Computed values

At the r2SCAN+rVV10 level, GeAs2S5 (P21/c) shows a formation energy from the elements of -0.24 eV atom⁻¹.